1. Sr2NiRuO6 in I4/m, No. 87: r2SCAN+U interband contribution to ε2 at 0.5 eV 1.8, interband contribution to ε2 at 0.75 eV 1.5, interband contribution to ε2 at 1 eV 1.4, interband contribution to ε2 at 1.25 eV 1.1, interband contribution to ε2 at 1.5 eV 1.2, interband contribution to ε2 at 2 eV 4.4
2. BaPt2Sn in Pnma, No. 62: DFT-r2SCAN interband contribution to ε2 at 0.5 eV 48, interband contribution to ε2 at 0.75 eV 42, interband contribution to ε2 at 1 eV 25, interband contribution to ε2 at 1.25 eV 20, interband contribution to ε2 at 1.5 eV 18, interband contribution to ε2 at 2 eV 17
3. La2GaBi4 in P-4m2: r2SCAN+rVV10 interband contribution to ε2 at 0.5 eV 36, interband contribution to ε2 at 0.75 eV 18, interband contribution to ε2 at 1 eV 19, interband contribution to ε2 at 1.25 eV 18, interband contribution to ε2 at 1.5 eV 21, interband contribution to ε2 at 2 eV 21
4. elemental antimony (Sb) in I4_1/amd, No. 141: r2SCAN+rVV10 interband contribution to ε2 at 3 eV 5.6, interband contribution to ε2 at 5 eV 4.0
5. Ca2MgPt4Zn3 in P-4m2, No. 115: DFT-r2SCAN interband contribution to ε2 at 3 eV 9.9, interband contribution to ε2 at 5 eV 4.5
6. La3Si5 in P-62c, No. 190: DFT-r2SCAN interband contribution to ε2 at 0.5 eV 50, interband contribution to ε2 at 0.75 eV 23, interband contribution to ε2 at 1 eV 22, interband contribution to ε2 at 1.25 eV 29, interband contribution to ε2 at 1.5 eV 25, interband contribution to ε2 at 2 eV 20
7. CuAmOTe in P4/nmm, No. 129: DFT-r2SCAN interband contribution to ε2 at 0.5 eV 23, interband contribution to ε2 at 0.75 eV 13, interband contribution to ε2 at 1 eV 4.3, interband contribution to ε2 at 1.25 eV 3.0, interband contribution to ε2 at 1.5 eV 2.4, interband contribution to ε2 at 2 eV 0.42
8. Ti2NiIr9 in P4/mmm, No. 123: DFT-r2SCAN interband contribution to ε2 at 0.5 eV 153, interband contribution to ε2 at 0.75 eV 79, interband contribution to ε2 at 1 eV 52, interband contribution to ε2 at 1.25 eV 52, interband contribution to ε2 at 1.5 eV 42, interband contribution to ε2 at 2 eV 34
9. Cu2AuGa in I-4m2, No. 119: DFT-r2SCAN interband contribution to ε2 at 3 eV 10, interband contribution to ε2 at 5 eV 6.9
10. Pt7Zn12 in Pbam, No. 55: DFT-r2SCAN interband contribution to ε2 at 0.5 eV 65, interband contribution to ε2 at 0.75 eV 44, interband contribution to ε2 at 1 eV 23, interband contribution to ε2 at 1.25 eV 20, interband contribution to ε2 at 1.5 eV 13, interband contribution to ε2 at 2 eV 8.9
11. HfCu3 in Pmmn: DFT-r2SCAN interband contribution to ε2 at 0.5 eV 57, interband contribution to ε2 at 0.75 eV 40, interband contribution to ε2 at 1 eV 28, interband contribution to ε2 at 1.25 eV 23, interband contribution to ε2 at 1.5 eV 19, interband contribution to ε2 at 2 eV 15
12. Y6Pd5Ga in Cmmm, No. 65: DFT-r2SCAN interband contribution to ε2 at 0.5 eV 67, interband contribution to ε2 at 0.75 eV 37, interband contribution to ε2 at 1 eV 22, interband contribution to ε2 at 1.25 eV 13, interband contribution to ε2 at 1.5 eV 10, interband contribution to ε2 at 2 eV 7.5
13. V3Co3Pt2 in Pmmm, No. 47: DFT-r2SCAN interband contribution to ε2 at 3 eV 23, interband contribution to ε2 at 5 eV 7.7
14. MgPd4Sb in C2/m: DFT-r2SCAN interband contribution to ε2 at 3 eV 9.6, interband contribution to ε2 at 5 eV 5.1
15. Ca3LaTl4 in R-3m: DFT-r2SCAN interband contribution to ε2 at 0.5 eV 55, interband contribution to ε2 at 0.75 eV 26, interband contribution to ε2 at 1 eV 22, interband contribution to ε2 at 1.25 eV 24, interband contribution to ε2 at 1.5 eV 20, interband contribution to ε2 at 2 eV 13
16. YAu2Sn in Fm-3m, No. 225: DFT-r2SCAN interband contribution to ε2 at 3 eV 7.8, interband contribution to ε2 at 5 eV 6.3
17. YNi4B2 in P4_2/mnm, No. 136: DFT-r2SCAN interband contribution to ε2 at 3 eV 12, interband contribution to ε2 at 5 eV 7.4
18. ScTiAl4 in F-43m, No. 216: DFT-r2SCAN interband contribution to ε2 at 3 eV 16, interband contribution to ε2 at 5 eV 12
19. TaNiAl in Imma, No. 74: DFT-r2SCAN interband contribution to ε2 at 0.5 eV 76, interband contribution to ε2 at 0.75 eV 52, interband contribution to ε2 at 1 eV 35, interband contribution to ε2 at 1.25 eV 32, interband contribution to ε2 at 1.5 eV 29, interband contribution to ε2 at 2 eV 21
20. Ag2Zn5Ga in I4mm, No. 107: DFT-r2SCAN interband contribution to ε2 at 0.5 eV 76, interband contribution to ε2 at 0.75 eV 88, interband contribution to ε2 at 1 eV 83, interband contribution to ε2 at 1.25 eV 59, interband contribution to ε2 at 1.5 eV 49, interband contribution to ε2 at 2 eV 22
21. Zn3Sn in P-1, No. 2: DFT-r2SCAN interband contribution to ε2 at 0.5 eV 72, interband contribution to ε2 at 0.75 eV 55, interband contribution to ε2 at 1 eV 54, interband contribution to ε2 at 1.25 eV 47, interband contribution to ε2 at 1.5 eV 40, interband contribution to ε2 at 2 eV 32
22. WMoNi4 in Pmmm, No. 47: DFT-r2SCAN interband contribution to ε2 at 3 eV 28, interband contribution to ε2 at 5 eV 11
23. NbRh5Zn4 in P4/mmm: DFT-r2SCAN interband contribution to ε2 at 0.5 eV 76, interband contribution to ε2 at 0.75 eV 48, interband contribution to ε2 at 1 eV 29, interband contribution to ε2 at 1.25 eV 22, interband contribution to ε2 at 1.5 eV 21, interband contribution to ε2 at 2 eV 19
24. Zr4Pd2N in Fd-3m, No. 227: DFT-r2SCAN interband contribution to ε2 at 0.5 eV 62, interband contribution to ε2 at 0.75 eV 50, interband contribution to ε2 at 1 eV 32, interband contribution to ε2 at 1.25 eV 30, interband contribution to ε2 at 1.5 eV 23, interband contribution to ε2 at 2 eV 15